Computed values

| crystal | system | functional | remark | isotropic ⁸⁹Y hyperfine coupling a [MHz] | axial ⁸⁹Y hyperfine coupling b (A∥ = a + 2b) [MHz] |
|---|---|---|---|---|---|
| cubic Y2O3 | N dopant on an O site next to a missing O atom, charge 0, spin 1/2, about C1 symmetry, nucleus: Y with 5 O at 2.22 to 2.30 Å, with the most spin | hybrid DFT (HSE06) | hardly checked against measurements for such a metal; the orbital term is left out, and may be large; the isotropic part lacks core polarization | -71.6 | -6.57 |